With rev-vdW-DF2, we obtain for CH₃C(CH)NC(CH₃)(O)O on Cu(111) a shortest adsorbate-to-substrate C–Cu bond distance of 2.00 Å, a shortest adsorbate-to-substrate N–Cu bond distance of 1.95 Å, a shortest adsorbate-to-substrate O–Cu bond distance of 1.99 Å, a maximum C–C bond distance in the adsorbate of 1.52 Å, a largest C-N bond length inside the adsorbate of 1.47 Å and a largest C-O bond length inside the adsorbate of 1.43 Å.